Calculated properties

Compound  Space group  System  Theory  Remark  Result
Pb3HfTi2O9  P4mm  -  HSE  -  theoretical E_g 3.02 eV
Ba2YS3  P-3m1  -  OFR2  -  D(E) averaged from about 0.2 eV below to about 0.2 eV above E_F 0.307 states/eV per atom
KCuSe  Cmcm  -  r²SCAN  -  ρ 3.636 g/cm3; average nearest-neighbour interatomic distance 2.622 Å; unit-cell edge length a 6.614 Å; unit-cell parameter b 8.142 Å; c 6.162 Å; mean distance d_avg of the 2 nearest atoms from the Cu site 2.260 Å
GaAlAsSb  P3m1  -3.6% biaxial strain in the (0001) plane  LDA (VWN)  doubtful: the gap is so narrow that the bands may be crossed or inverted  theoretical E_g 0.10 eV
ordered GaP0.5As0.5  C2/m  -  TM  doubtful: it includes the strain energy of another functional's geometry  enthalpy of formation -0.19 eV per atom
Al4BiAsSb2  R3m  -  GGA-PBEsol  -  polycrystalline shear modulus in the Voigt-Reuss-Hill approximation 28.07 GPa; Young's modulus (Voigt–Reuss–Hill average) 71.70 GPa; elastic modulus C11 94.92 GPa; elastic modulus C12 35.72 GPa; elastic modulus C13 29.13 GPa; elastic modulus C33 104.9 GPa
CdSnAsSb  R3m  -  GGA-PBEsol  -  bulk modulus B 45 GPa
LaRh2Ge2  I4/mmm  -  HSE  -  D(E) averaged from about 0.2 eV below to about 0.2 eV above E_F 0.327 states/eV per atom